DFT results

Q: What does transition-state theory on r²SCAN+rVV10 give for the reaction [C7H5O2]* + Ru(EtCp)2 → EtCp* + [C7H5O2]Ru(EtCp)* (Ru(EtCp)2 = bis(ethylcyclopentadienyl)ruthenium) at a full inhibitor layer of benzoic acid (bound by PhCOOH → C7H5O2* + ½ H2; 1.9 per nm²) on clean Ru(0001) (in-plane cell area 1.57 nm², pressure of the gas 10 Pa) (remark: not checked against measurements; from a constrained structure, not a true saddle; its electronic state is in doubt; the final products' energy is unknown; with estimated vibrations)?
A: The log10 of the net rate per site in s⁻¹, ignoring competing reactions (150 °C) is -42.4, the log10 of the net rate per site in s⁻¹, ignoring competing reactions (250 °C) is -34.6 and the log10 of the net rate per site in s⁻¹, ignoring competing reactions (350 °C) is -29.3.

Q: What does transition-state theory on rev-vdW-DF2//r²SCAN+rVV10 give for the reaction C6H5* + H2O → C6H6 + OH* at a full inhibitor layer of C6H6 (bound by C6H6 → C6H5* + ½ H2; 2.7 per nm²) on clean W(110) (in-plane cell area 1.48 nm², pressure of the gas 10 Pa) (remark: r2SCAN+rVV10 missed its lab check on layers' densities and losses; includes a rearrangement of the surface; the loss may only thin the layer)?
A: The log10 of the net rate per site in s⁻¹, ignoring competing reactions (150 °C) is -0.1, the log10 of the net rate per site in s⁻¹, ignoring competing reactions (250 °C) is 1.0, the log10 of the net rate per site in s⁻¹, ignoring competing reactions (350 °C) is 1.5 and the log10 of the net rate per site in s⁻¹, ignoring competing reactions (450 °C) is 1.8.

Q: What does transition-state theory on r²SCAN+rVV10 give for the reaction Ru(EtCp)(dmpd) → C14H19Ru* + H* (by C-H scission; Ru(EtCp)(dmpd) = (2,4-dimethylpentadienyl)(ethylcyclopentadienyl)ruthenium) on clean Co(0001) (in-plane cell area 0.84 nm², pressure of the gas 10 Pa) (remark: this method missed its lab check on sticking probabilities; a lower, reacted state exists; assumes that the H is carried off; crowded by its periodic images; the saddle may be that of another motion)?
A: The log10 of the net rate per site in s⁻¹, ignoring competing reactions (150 °C) is 4.2, the log10 of the net rate per site in s⁻¹, ignoring competing reactions (250 °C) is 4.1, the log10 of the net rate per site in s⁻¹, ignoring competing reactions (350 °C) is 4.0 and the log10 of the net rate per site in s⁻¹, ignoring competing reactions (450 °C) is 3.8.

Q: What does transition-state theory on ωB97M-V//r²SCAN+rVV10 give for the reaction O-H* + InMe3 → O-InMe2* + CH4 (InMe3 = trimethylindium) at a full inhibitor layer of butanethiol (bound by BuSH + OH* → C4H9S* + H2O; 3.3 per nm²) on OH-terminated amorphous HfO2 (6.7 OH nm⁻²) (in-plane cell area 1.19 nm², pressure of the gas 10 Pa) (remark: not checked against measurements; one patch of a glass that a learned potential made; with estimated vibrations)?
A: The log10 of the net rate per site in s⁻¹, ignoring competing reactions (150 °C) is -0.7, the log10 of the net rate per site in s⁻¹, ignoring competing reactions (250 °C) is -0.9 and the log10 of the net rate per site in s⁻¹, ignoring competing reactions (350 °C) is -1.1.

Task: estimate the transition-state theory on rev-vdW-DF2//r²SCAN+rVV10 result for the reaction [C4H10O3P]* + Ru(tmm)(CO)3 → [C4H10O3P]Ru(tmm)(CO)2* + CO (Ru(tmm)(CO)3 = tricarbonyl(trimethylenemethane)ruthenium) at a full inhibitor layer of butylphosphonic acid (bound by BuPO3H2 + OH* → PC4H10O3* + H2O; 4.7 per nm²) on amorphous Ta2O5 with 4.7 OH per nm² (1.27 nm² cell, gas at 10 Pa) (remark: not checked against measurements; a higher saddle may lie on the way; from a constrained structure, not a true saddle; one patch of a glass that a learned potential made; the separated products may be too high; the slab has a lower form; with estimated vibrations).
Answer: log10 of the net rate per site in s⁻¹, ignoring competing reactions (150 °C) -31.4, log10 of the net rate per site in s⁻¹, ignoring competing reactions (250 °C) -25.6 and log10 of the net rate per site in s⁻¹, ignoring competing reactions (350 °C) -21.6

Task: estimate the transition-state theory on rev-vdW-DF2//r²SCAN+rVV10 result for the reaction Ru(chd)(CO)3 → C9H7O3Ru* + H* (by C-H scission, on the surface's metal atoms; Ru(chd)(CO)3 = tricarbonyl(1,3-cyclohexadiene)ruthenium) on bare cubic TaN(100), distorted (1.54 nm² cell, gas at 10 Pa) (remark: this method missed its lab check on sticking probabilities; a structure isn't fully relaxed; assumes that the H is carried off; its electronic state is in doubt; other bonds change too; the ideal slab's distortion is peculiar to this cell).
Answer: log10 of the net rate per site in s⁻¹, ignoring competing reactions (150 °C) 0.0, log10 of the net rate per site in s⁻¹, ignoring competing reactions (250 °C) 2.5, log10 of the net rate per site in s⁻¹, ignoring competing reactions (350 °C) 3.9 and log10 of the net rate per site in s⁻¹, ignoring competing reactions (450 °C) 4.1

Q: What does transition-state theory on optB88-vdW//r²SCAN+rVV10 give for the reaction [CH3S]* + Mo(CO)6 → [CH3S]Mo(CO)5* + CO at a full inhibitor layer of methanethiol (bound by MeSH → CH3S* + ½ H2; 6.2 per nm²) on clean (100) surface of TiN (in-plane cell area 1.78 nm², pressure of the gas 10 Pa) (remark: not checked against measurements; from a constrained structure, not a true saddle; with estimated vibrations)?
A: The log10 of the net rate per site in s⁻¹, ignoring competing reactions (150 °C) is -15.2, the log10 of the net rate per site in s⁻¹, ignoring competing reactions (250 °C) is -12.7 and the log10 of the net rate per site in s⁻¹, ignoring competing reactions (350 °C) is -11.0.

Q: What does transition-state theory on rev-vdW-DF2//r²SCAN+rVV10 give for the reaction Ru(C5H5)Et(CO)* + H2 → RuHEt(CO)* + CpH on AlN(0001), with NH2 on three in four of the top Al atoms and NH3 on the rest, carrying the product of RuCpEt(CO)2 → Ru(C5H5)Et(CO)* + CO (1.00 nm² cell, gas at 10 Pa) (remark: not checked against measurements; other bonds change too; the polar slab has an unscreened field; the precursor's own reaction is doubtful; with estimated vibrations)?
A: The log10 of the net rate per site in s⁻¹, ignoring competing reactions (150 °C) is -7.5, the log10 of the net rate per site in s⁻¹, ignoring competing reactions (250 °C) is -5.4, the log10 of the net rate per site in s⁻¹, ignoring competing reactions (350 °C) is -4.0 and the log10 of the net rate per site in s⁻¹, ignoring competing reactions (450 °C) is -3.1.

Q: What does transition-state theory on r²SCAN+rVV10 give for the reaction Mo(CO)2(NO)* + H2 → MoH(CO)2(NO)* + H* (with that H on an atom that held the fragment) on amorphous WO3 with 4.1 OH per nm² (a model of tungsten's native oxide), carrying the product of O-H* + Mo(MeCp)(CO)2(NO) → O-Mo(CO)2(NO)* + MeCpH (in-plane cell area 1.46 nm², pressure of the gas 10 Pa) (remark: not checked against measurements; a lower path may exist; includes a rearrangement of the surface; one patch of a glass that a learned potential made; the path was followed in a higher electronic state; the precursor's own reaction is doubtful; the product can fall back, so it assumes a further step that takes 1 s; with estimated vibrations)?
A: The log10 of the net rate per site in s⁻¹, ignoring competing reactions (150 °C) is -20.5, the log10 of the net rate per site in s⁻¹, ignoring competing reactions (250 °C) is -18.3, the log10 of the net rate per site in s⁻¹, ignoring competing reactions (350 °C) is -16.8 and the log10 of the net rate per site in s⁻¹, ignoring competing reactions (450 °C) is -15.7.

Task: estimate the transition-state theory on rev-vdW-DF2//r²SCAN+rVV10 result for the reaction RuCp2 → Ru(C5H5)* + C5H5* (opening one of the surface's Si-O bonds; RuCp2 = bis(cyclopentadienyl)ruthenium) on amorphous SiO2 with 4.1 Si-CH3 per nm² (1.45 nm² cell, gas at 10 Pa) (remark: this method missed its lab check on sticking probabilities; may include the release of crowding strain; one patch of a glass that a learned potential made; the product can fall back, so it assumes a further step that takes 1 s; the saddle may be that of another motion; the slab may have a lower form).
Answer: log10 of the net rate per site in s⁻¹, ignoring competing reactions (150 °C) -58.1, log10 of the net rate per site in s⁻¹, ignoring competing reactions (250 °C) -49.5, log10 of the net rate per site in s⁻¹, ignoring competing reactions (350 °C) -43.5 and log10 of the net rate per site in s⁻¹, ignoring competing reactions (450 °C) -39.2

Q: What does transition-state theory on rev-vdW-DF2//r²SCAN+rVV10 give for the reaction [C7H5O2]* + Hf(NMe2)4 → NMe2* + [C7H5O2]Hf(NMe2)3 (Hf(NMe2)4 = tetrakis(dimethylamido)hafnium) at a full inhibitor layer of benzoic acid (bound by PhCOOH + NH2* → C7H5O2* + NH3; 4.3 per nm²) on amorphous Si3N4 with 4.3 NH2 and 4.3 NH per 100 Å² of surface (in-plane cell area 1.16 nm², pressure of the gas 10 Pa) (remark: not checked against measurements; from a constrained structure, not a true saddle; its edge-sharing tetrahedra may be unusually reactive; one patch of a glass that a learned potential made; the final products' energy is unknown; the slab has a lower form; with estimated vibrations)?
A: The log10 of the net rate per site in s⁻¹, ignoring competing reactions (150 °C) is -118.4, the log10 of the net rate per site in s⁻¹, ignoring competing reactions (250 °C) is -97.0 and the log10 of the net rate per site in s⁻¹, ignoring competing reactions (350 °C) is -82.5.

Task: estimate the transition-state theory on optB88-vdW//r²SCAN+rVV10 result for the reaction WCl4* + H2 → WHCl3* + HCl on Cu2O(100) surface with 5.6 bridging OH per nm² (a model of copper's native oxide), on which O-H* + WCl5 has given O-WCl4* + HCl, carrying that product (in-plane cell area 1.43 nm², pressure of the gas 10 Pa) (remark: not checked against measurements).
Answer: log10 of the net rate per site in s⁻¹, ignoring competing reactions (150 °C) -11.7, log10 of the net rate per site in s⁻¹, ignoring competing reactions (250 °C) -8.7, log10 of the net rate per site in s⁻¹, ignoring competing reactions (350 °C) -6.7 and log10 of the net rate per site in s⁻¹, ignoring competing reactions (450 °C) -5.2

Q: What does transition-state theory on rev-vdW-DF2//r²SCAN+rVV10 give for the reaction RuO4 → RuO3* + O* on bare Rh(111) (0.99 nm² cell, gas at 10 Pa) (remark: this method missed its lab check on sticking probabilities; a bond of the adsorbed molecule is much longer than in the gas; a higher saddle may lie on the way; a lower path may exist; its electronic state is in doubt; r2SCAN+rVV10's magnetism here may be an artefact)?
A: The log10 of the net rate per site in s⁻¹, ignoring competing reactions (150 °C) is 4.3, the log10 of the net rate per site in s⁻¹, ignoring competing reactions (250 °C) is 4.3, the log10 of the net rate per site in s⁻¹, ignoring competing reactions (350 °C) is 4.2 and the log10 of the net rate per site in s⁻¹, ignoring competing reactions (450 °C) is 4.2.

Q: What does transition-state theory on rev-vdW-DF2//r²SCAN+rVV10 give for the reaction C3H9Si* + H2 → C3H10Si + H* at a full inhibitor layer of (dimethylamino)trimethylsilane (bound by SiMe3(NMe2) + H* → SiC3H9* + C2H7N; 2.8 per nm²) on wurtzite CoO(0001) with 5.7 bridging OH per nm² (a model of cobalt's native oxide) (1.40 nm² cell, gas at 10 Pa) (remark: r2SCAN+rVV10 missed its lab check on layers' densities and losses; this method nearly closes the oxide's gap; with estimated vibrations)?
A: The log10 of the net rate per site in s⁻¹, ignoring competing reactions (150 °C) is -14.6, the log10 of the net rate per site in s⁻¹, ignoring competing reactions (250 °C) is -11.3, the log10 of the net rate per site in s⁻¹, ignoring competing reactions (350 °C) is -9.0 and the log10 of the net rate per site in s⁻¹, ignoring competing reactions (450 °C) is -7.3.

Q: What does transition-state theory on rev-vdW-DF2//r²SCAN+rVV10 give for the reaction HfCl4 → HfCl3* + Cl* at a full inhibitor layer of (dimethylamino)trimethylsilane (bound by SiMe3(NMe2) → SiMe3(NMe2)*; 0.9 per nm²) on amorphous Al2O3 slab terminated by 7.2 F per nm² (in-plane cell area 1.11 nm², pressure of the gas 10 Pa) (remark: not checked against measurements; from a constrained structure, not a true saddle; one patch of a glass that a learned potential made; the product can fall back, so it assumes a further step that takes 1 s; the slab has a lower form; with estimated vibrations)?
A: The log10 of the net rate per site in s⁻¹, ignoring competing reactions (150 °C) is -2.1, the log10 of the net rate per site in s⁻¹, ignoring competing reactions (250 °C) is -4.3 and the log10 of the net rate per site in s⁻¹, ignoring competing reactions (350 °C) is -5.9.

Q: What does transition-state theory on rev-vdW-DF2//r²SCAN+rVV10 give for the reaction MoCl5 → MoCl4* + Cl* at a full inhibitor layer of bis(dimethylamino)dimethylsilane (bound by SiMe2(NMe2)2 → SiC4H12N* + C2H6N*; 1.3 per nm²) on clean C54-TiSi2(001) surface (in-plane cell area 1.57 nm², pressure of the gas 10 Pa) (remark: not checked against measurements; from a constrained structure, not a true saddle; other bonds change too; the inhibitors move aside, over an unknown barrier; the product can fall back, so it assumes a further step that takes 1 s; the slab has a lower form; with estimated vibrations)?
A: The log10 of the net rate per site in s⁻¹, ignoring competing reactions (250 °C) is -1.4, the log10 of the net rate per site in s⁻¹, ignoring competing reactions (400 °C) is -0.7 and the log10 of the net rate per site in s⁻¹, ignoring competing reactions (550 °C) is -0.2.

Q: What does transition-state theory on rev-vdW-DF2//r²SCAN+rVV10 give for the reaction Si-H* + HfCl4 → Si-Cl* + HfHCl3 on Si(110), with one H on each top Si atom (1.25 nm² cell, gas at 10 Pa) (remark: this method missed its lab check on sticking probabilities)?
A: The log10 of the net rate per site in s⁻¹, ignoring competing reactions (150 °C) is -12.8, the log10 of the net rate per site in s⁻¹, ignoring competing reactions (250 °C) is -10.4, the log10 of the net rate per site in s⁻¹, ignoring competing reactions (350 °C) is -8.8 and the log10 of the net rate per site in s⁻¹, ignoring competing reactions (450 °C) is -7.6.

Q: What does transition-state theory on r²SCAN+rVV10 give for the reaction [C4H9S]* + CoCp(CO)2 → C5H5* + [C4H9S]Co(CO)2 (CoCp(CO)2 = dicarbonyl(cyclopentadienyl)cobalt) at a full inhibitor layer of butanethiol (bound by BuSH → C4H9S* + ½ H2; 6.1 per nm²) on clean Cu(111) (in-plane cell area 1.48 nm², pressure of the gas 10 Pa) (remark: not checked against measurements; an inhibitor lifts off the surface, over an unknown barrier; from a constrained structure, not a true saddle; its electronic state is in doubt; the final products' energy is unknown; with estimated vibrations)?
A: The log10 of the net rate per site in s⁻¹, ignoring competing reactions (150 °C) is -39.7, the log10 of the net rate per site in s⁻¹, ignoring competing reactions (250 °C) is -32.2 and the log10 of the net rate per site in s⁻¹, ignoring competing reactions (350 °C) is -27.1.

Q: What does transition-state theory on r²SCAN+rVV10 give for the reaction O-H* + Ru(tmm)(CO)3 → O-Ru(CO)3(tmm·H)* (Ru(tmm)(CO)3 = tricarbonyl(trimethylenemethane)ruthenium) at a full inhibitor layer of (dimethylamino)trimethylsilane (bound by SiMe3(NMe2) + H* → SiC3H9* + C2H7N; 2.3 per nm²) on hydroxylated rutile SnO2(110) carrying 4.7 terminal OH per nm² and 4.7 bridging OH per nm² (in-plane cell area 1.29 nm², pressure of the gas 10 Pa) (remark: not checked against measurements; from a constrained structure, not a true saddle; other bonds change too; sensitive to the slab's thickness; the final products' energy is unknown; with estimated vibrations)?
A: The log10 of the net rate per site in s⁻¹, ignoring competing reactions (150 °C) is -36.2, the log10 of the net rate per site in s⁻¹, ignoring competing reactions (250 °C) is -29.4 and the log10 of the net rate per site in s⁻¹, ignoring competing reactions (350 °C) is -24.8.

Task: estimate the transition-state theory on HSE06-D3(BJ)//r²SCAN+rVV10 result for the reaction Ge-H* + MoOCl4 → Ge-(MoOCl4·H)* on Ge(100)-(2×1):H with one H per dimer atom (in-plane cell area 1.28 nm², pressure of the gas 10 Pa) (remark: r2SCAN+rVV10 missed its lab check on sticking probabilities; a higher saddle may lie on the way; an electron probably moves on adsorption; its electronic state is in doubt; the product can fall back, so it assumes a further step that takes 1 s; with estimated vibrations).
Answer: log10 of the net rate per site in s⁻¹, ignoring competing reactions (150 °C) -9.2, log10 of the net rate per site in s⁻¹, ignoring competing reactions (250 °C) -9.2, log10 of the net rate per site in s⁻¹, ignoring competing reactions (350 °C) -9.9 and log10 of the net rate per site in s⁻¹, ignoring competing reactions (450 °C) -10.3

Task: estimate the transition-state theory on rev-vdW-DF2//r²SCAN+rVV10 result for the reaction Si-H* + Hf(NMe2)4 → Si-NMe2* + HfH(NMe2)3 (Hf(NMe2)4 = tetrakis(dimethylamido)hafnium) on (2×1)-reconstructed Si0.5Ge0.5(100) with each dimer atom capped by one H (in-plane cell area 1.22 nm², pressure of the gas 10 Pa) (remark: this method missed its lab check on sticking probabilities; an approximate top, which may be no true saddle; one random arrangement of the alloy; with estimated vibrations).
Answer: log10 of the net rate per site in s⁻¹, ignoring competing reactions (150 °C) -6.0, log10 of the net rate per site in s⁻¹, ignoring competing reactions (250 °C) -5.6, log10 of the net rate per site in s⁻¹, ignoring competing reactions (350 °C) -5.3 and log10 of the net rate per site in s⁻¹, ignoring competing reactions (450 °C) -5.0

Task: estimate the transition-state theory on HSE06-D3(BJ)//r²SCAN+rVV10 result for the reaction [C4H12NSi]* + Ru(tmm)(CO)3 → [C4H12NSi]Ru(tmm)(CO)2* + CO (Ru(tmm)(CO)3 = tricarbonyl(trimethylenemethane)ruthenium) at a full inhibitor layer of bis(dimethylamino)dimethylsilane (bound by SiMe2(NMe2)2 + H* → SiC4H12N* + C2H7N; 2.0 per nm²) on amorphous MoO3 with 4.1 OH per nm² (a model of molybdenum's native oxide) (1.46 nm² cell, gas at 10 Pa) (remark: not checked against measurements; an unconfirmed saddle; one patch of a glass that a learned potential made; with estimated vibrations).
Answer: log10 of the net rate per site in s⁻¹, ignoring competing reactions (150 °C) -16.2, log10 of the net rate per site in s⁻¹, ignoring competing reactions (250 °C) -13.2 and log10 of the net rate per site in s⁻¹, ignoring competing reactions (350 °C) -11.2

Q: What does transition-state theory on optB88-vdW//r²SCAN+rVV10 give for the reaction MoF6 → MoF4* + F* + F* at a full inhibitor layer of ethanol (bound by EtOH → C2H5O* + ½ H2; 5.9 per nm²), less one molecule per cell, on clean Mo(110) (in-plane cell area 1.54 nm², pressure of the gas 10 Pa) (remark: not checked against measurements; the inhibitors move aside, over an unknown barrier; the product can fall back, so it assumes a further step that takes 1 s; the reference layer relaxed to a lower form; with estimated vibrations)?
A: The log10 of the net rate per site in s⁻¹, ignoring competing reactions (250 °C) is 0.6, the log10 of the net rate per site in s⁻¹, ignoring competing reactions (400 °C) is 0.5 and the log10 of the net rate per site in s⁻¹, ignoring competing reactions (550 °C) is 0.4.